- (As2)(As4S4) (P-4m2), (111) surface: r2SCAN+rVV10 surface energy 0.10 J/m2
- Fe4N (I4/mmm, no. 139), (100) face: DFT (r2SCAN) surface energy 1.84 J/m2
- AlBiTe (Pnma, no. 62), (201) face: r2SCAN+rVV10 surface energy 0.56 J/m2
- MoHf (Pm-3m, no. 221), (110) face: DFT (r2SCAN) surface energy 2.13 J/m2
- BeSiTe2 (R3m, no. 160), (0001) face: r2SCAN+rVV10 surface energy 0.24 J/m2
- Al2NaKSb8 (Pm, no. 6), (001) face: r2SCAN+rVV10 surface energy 0.50 J/m2
- LuInO3 (R-3), (0001) surface: DFT (r2SCAN) surface energy 1.36 J/m2
- InBi2 (P-3m1), (12-31) surface: r2SCAN+rVV10 (remark: perhaps lowered by a distortion) surface energy 0.45 J/m2
- InTi3C2 MAX phase, (0001) face: DFT (r2SCAN) surface energy 1.82 J/m2
- WOF6 (Cm), (010) surface: r2SCAN+U+rVV10 surface energy 0.07 J/m2
- MoOF4 (P4/n, no. 85), (110) face: DFT (r2SCAN) surface energy 0.04 J/m2
- LaBN2 (Cmc21, no. 36), (111) face: r2SCAN+rVV10 surface energy 1.28 J/m2
- InSbSe (Pnma, no. 62), (001) face: r2SCAN+rVV10 surface energy 0.17 J/m2
- Nb2TiHf (F-43m, no. 216), (310) face: DFT (PBEsol) surface energy 2.07 J/m2
- AgGaGeSiP4 (I-4), (110) surface: DFT (r2SCAN) (remark: may be polar) surface energy 0.83 J/m2
- MgNaBr2Cl (Pnma, no. 62), (101) face: DFT (r2SCAN) surface energy 0.25 J/m2
- VB4 (Pnnm, no. 58), (110) face: DFT (r2SCAN) surface energy 2.36 J/m2
- ReCa2C2 (Pnma, no. 62), (010) face: DFT (PBEsol) surface energy 1.10 J/m2
- AlB2-type ZrB2, (11-20) face: DFT (r2SCAN) surface energy 3.58 J/m2
- InHfTaO6 (P42nm), (210) surface: DFT (r2SCAN) surface energy 1.50 J/m2
- InOs4Sc3 (Im-3m, no. 229), (110) face: DFT (r2SCAN) surface energy 1.68 J/m2
- Zn2CuLuTe4 (R3m, no. 160), (11-20) face: r2SCAN+rVV10 surface energy 0.50 J/m2
- GaLiRb2F6 (Fm-3m, no. 225), (111) face: DFT (r2SCAN) (remark: perhaps lowered by a distortion) surface energy 0.83 J/m2
- RhInTeO6 (P42nm, no. 102), (110) face: DFT (r2SCAN) surface energy 1.09 J/m2
- CaGeSeO6 (P-6c2, no. 188), (10-11) face: DFT (r2SCAN) surface energy 1.10 J/m2
- AlNbZr2 (Cmcm, no. 63), (221) face: DFT (r2SCAN) surface energy 1.83 J/m2
- AgTaSi2O7 (P4bm), (100) surface: DFT (r2SCAN) surface energy 1.09 J/m2
- Ag2SiTe2Se (Cmc21, no. 36), (110) face: DFT (r2SCAN) surface energy 0.20 J/m2
- Ir3Ga4Al (P-4n2), (001) surface: DFT (r2SCAN) surface energy 1.97 J/m2
- LaPd4Ag (Cmmm), (110) surface: DFT (r2SCAN) surface energy 1.33 J/m2
- SnMg2Te4 (I-4, no. 82), (001) face: r2SCAN+rVV10 surface energy 0.44 J/m2
- ZnB12C2 (Imma, no. 74), (101) face: DFT (r2SCAN) surface energy 1.81 J/m2